Ba3Ga2Al3 (space group #194), r2SCAN-optimized geometry by PBEsol + Boltzmann transport with a constant mean free path (remark: not checked against measurements) => transverse orbital magnetoresistance Δρ/ρ (averaged over three axes, with field times mean free path at 100 T nm) 2.4 %, transverse orbital magnetoresistance Δρ/ρ (averaged over three axes, with field times mean free path at 1000 T nm) 50 %, longitudinal orbital magnetoresistance Δρ/ρ (averaged over three axes, with field times mean free path at 100 T nm) 1.1 %, longitudinal orbital magnetoresistance Δρ/ρ (averaged over three axes, with field times mean free path at 1000 T nm) 16 %
ligand exchange reaction [Zn(H2O)6]²⁺ + C3H3NS → [Zn(C3H3NS)(H2O)5]²⁺ + H2O in water, ligand, in any protonation state: thiazole by ωB97M-V/SMD//B3LYP-D4 with 12 explicit outer waters (remark: this method missed its lab check; the method's mean absolute error on like measurements is 1.8 log units) => log10 of the binding constant at 25 °C 4.0, standard Gibbs energy of reaction at 25 °C -22.8 kJ/mol